Computed values

## TaCo2B4 in Immm
PBEsol results
E_f: -0.59 eV atom⁻¹

## Zr2Fe2In in P4/mbm, Na_Zr, substituted fraction x = 1/12
HSE06 results
remark: doubtful
substitution energy: 1.68 eV

## CsTiTe2 in C2/c
LDA results
magnetic moment per atom: 0.25 μB per atom

## LaRhZn11 in P-1, V_Zn× (next to 2 Rh and 8 Zn), 26-atom host supercell, chemical potentials taken from the elemental phases
r2SCAN results
ΔEf: 1.41 eV

## Ti4NbC3N2 in R-3m, C_N×, simulation box of 40 atoms
r2SCAN+SOC results
density of states within about 0.4 eV of the Fermi energy: 0.287 states/eV per atom

## Li2LaBiSe4 in P2/m, V_Li× (site 2 of 2), 32-atom host supercell, chemical potentials taken from the elemental phases
HSE06 results
remark: doubtful: it includes the strain energy of another functional's geometry
ΔEf: 3.44 eV

## CaPb in P4/mmm, (110) surface, 12.6 Å film
MGGAC results
vacuum work function: 3.25 eV

## Hf2S3Te in Pm, sheet, 1 layer
HSE06+D3 results
EA: 4.81 eV